Computed values

formula  symmetry  system  theory  remark  result
tetragonal Co4Ni  #87  -  MS-PBEl  -  calculated energy band gap 0.00 eV
trigonal Ca3GaZn2  #164  -  TM  doubtful: it includes the strain energy of another functional's geometry  E_form -0.23 eV per atom
tetragonal GaSiTe4  #82  -  HISS  -  near-Fermi-level density of states (DOS, window half-width ≈ 0.4 eV) 0.554 states/eV per atom
triclinic AsSbSnSr2  #2  Ge_As defect, sublattice concentration 1/6  r2SCAN  -  unit-cell parameter a 4.536 angstrom; b-axis length 7.157 angstrom; lattice constant c 11.28 angstrom; average distance from the dopant site to its 6 nearest neighbors 3.048 angstrom; atomic volume change ΔΩ/Ω_0 0.441 %
(0001) trigonal Br6Cs2Ta surface  #164  film thickness 18.8 Å  HSE06  doubtful: it includes the strain energy of another functional's geometry  surface energy per unit area 0.02 J/m^2
(110) tetragonal ordered W0.625Mo0.375 surface  #123  film thickness 8.9 Å  HSE06  -  calculated energy band gap 0.00 eV
cubic NZn3Zr3  #227  Cd_Zr defect, sublattice concentration 1/12  HSE06  -  near-Fermi-level density of states (DOS, window half-width ≈ 0.4 eV) 0.460 states/eV per atom
GdCuO2  R-3m  (11-20) surface, 5.4 Å film  PBEsol+SOC  -  magnetic moment 1.74 μB/atom